compound & space group & case & method & result \\
\hline
Cd3ZnS4 & P3m1 & on the lattice of Cd3ZnSe4 & DFT-PBEsol & mean distance to the closest neighbouring atom 2.547 Å; average of the 4 shortest interatomic distances from the S site 2.585 Å \\
Ti2SSe3 & - & two-dimensional crystal, ε_yy = +1.5%, other strain components zero, y in-plane and ⊥ shortest lattice vector & DFT (LDA) & electron work function 5.63 eV \\
MoS2 (moly disulfide) & - & two-dimensional crystal & DFT (LDA) & calculated band gap 1.81 eV \\
orthorhombic GeSi3O8 & Cmmm, orthorhombic & - & PBE0@PBE & calculated lowest direct band-gap energy E_dir 6.695 eV \\
hexagonal Cr4AlSnC2 & P-6m2, hexagonal & (0001) plane strained biaxially by -2.4% & DFT-PBEsol & DOS near E_F (about ±0.2 eV) 0.900 states/eV per atom; spin polarisation near the Fermi level -4.72 %; largest local spin magnetic moment μ_spin 0.385 μ_B; energy relative to the unstrained structure 16.39 meV atom⁻¹; mean in-plane stress σ_∥ (positive = tensile) -9.803 GPa \\
SnGeO2 & - & two-dimensional crystal, ε = +2.4% along the shortest lattice translation, zero transverse strain & WC & EA 2.54 eV \\
Cd5SeTe4 & I-4 & +3% uniaxial strain along [110] & PET-OMat-S+D3(BJ) (machine-learned potential) & mean atomic volume 33.6 Å³ per atom \\
orthorhombic InGaTe2 & I222, orthorhombic & (010) plane strained biaxially by +2% & DFT-PBE & calculated lowest direct band-gap energy E_dir 0.209 eV \\